First-principles data

PBE predicts that Al3Ni2 [P4/mmm] (remark: doubtful) has a ΔEf of -0.5 eV/atom. Experiment gives Al3Ni2 (P-3m1) a formation enthalpy of -67.5 kcal/mol (298 K).
PBE predicts that Ti3TlN [Pm-3m] has a ΔEf of -0.8 eV/atom.